We ran HSE06 on the (001) surface of LaSeO3F [P21/m] (13.4 Å film) and found that its surface formation energy is 0.51 J m-2.

When a neutral Cu-on-Mo antisite (8-fold site) in Nb5Mo4Cu [P4/mmm] (40-atom cell, from the pure elements) is calculated with PBEsol, the E_form is 0.90 eV.

We ran PET-OMat-S (machine-learned potential) on Hg on the Cd site (Hg_Cd) in Zn3Cd2O5 [R-3m] (1 in 8) and found that its substitutional energy is 1.90 eV.

We ran r2SCAN+SOC on AgCu3Pt6Ti2 [Cm] and found that its formation energy per atom is -0.54 eV per atom.

We ran HSE12 on a neutral vacancy on the Zr sublattice (V_Zr) in AgNi4Zr [F-43m] (24-atom cell) and found that its average DOS within approximately ±0.4 eV of the Fermi level is 0.329 states/eV per atom, its spin polarization near the Fermi level is -40.55 %, its net spin magnetic moment per cell is 6.33 μB and its largest single-site spin moment (m_max) is 0.606 μB.

We ran rVV10 on Te on the P site (Te_P) (site 2 of 5) in SbP5 [Cm] (1 in 30) (remark: doubtful) and found that its substitutional energy is 0.81 eV.

When Y2TeS (11-20) [R3m] (4.0 Å film) is calculated with WC, the average DOS within approximately ±0.2 eV of the Fermi level is 0.875 states/eV per atom.

We ran HSE06 on W on the Mo site (W_Mo) in CuMoZr2 [Fm-3m] (1 in 8) and found that its average DOS within approximately ±0.4 eV of the Fermi level is 0.574 states/eV per atom.

We ran r2SCAN on Ag3MnSe4 [I-42m] and found that its formation energy per atom is -0.21 eV per atom.

When Sc2SeS [P63/mmc] is calculated with r2SCAN, the average DOS within approximately ±0.4 eV of the Fermi level is 0.395 states/eV per atom.

When WTiO5 [Pmm2] is calculated with LDA, the computed largest energy gap near the Fermi level is 0.286 eV and the computed E_LUMO − E_HOMO is 0.286 eV.

We ran v2-sregTM on Pd2AuIn2 [P4/mbm] and found that its average DOS within approximately ±0.2 eV of the Fermi level is 0.327 states/eV per atom.

When Au2CoLa5 (010) [Pbam] (12.4 Å film) is calculated with r2SCAN, the surface formation energy is 0.81 J m-2.

We ran v2-sregTM on Al5NiCo2 (100) [I4mm] (5.9 Å film) and found that its average DOS within approximately ±0.2 eV of the Fermi level is 0.592 states/eV per atom.

We ran SevenNet-l3i5 (machine-learned potential) on FeCoPt [P-6m2] and found that its K0 is 322 GPa.

We ran r2SCAN50 on a neutral P vacancy in Cs2NiP2S6 [P21/c] (44-atom cell) and found that its computed largest energy gap near the Fermi level is 5.420 eV, its computed E_LUMO − E_HOMO is 5.420 eV, its net spin magnetic moment per cell is 5 μB and its largest single-site spin moment (m_max) is 1.779 μB.

We ran PET-OMat-S (machine-learned potential) on Pd5V [Cmmm] and found that its volume per atom is 14.9 Å³ per atom.

When MgAc2O4 [I4/mmm] is calculated with HISS, the computed largest energy gap near the Fermi level is 4.513 eV and the computed E_LUMO − E_HOMO is 4.513 eV.

We ran PBEsol on TlYGeBr6 [P312] and found that its minimum optical phonon frequency ω_min at the Γ point (imaginary modes negative) is 19.89 1/cm.

When O substituting for N (site 2 of 3) in In6N3PAs2 [Cm] (1 in 9) is calculated with HSE06 (remark: doubtful), the substitutional energy is -2.69 eV.

We ran r2SCAN on Ni4PtCo4 (110) [I4/mmm] (21.2 Å film) and found that its z_max − z_min of the slab's atomic positions is 19.53 angstrom.

We ran MACE-MPA-0 (machine-learned potential) on UCsO3Br [P21/m] and found that its formation energy per atom is -2.82 eV per atom.

When a neutral Al-on-Ag antisite in BaAgAlGe2 [I-4m2] (25-atom cell) is calculated with HISS, the average DOS within approximately ±0.4 eV of the Fermi level is 0.283 states/eV per atom.

We ran r2SCAN on Bi on the Cd site (Bi_Cd) in ZnCdMg2S4 [I-42m] (1 in 4) (remark: doubtful: the moment doesn't fit the electron count, so bands are partly filled on this k-mesh) and found that its computed largest energy gap near the Fermi level is 1.201 eV and its computed E_LUMO − E_HOMO is 0.000 eV.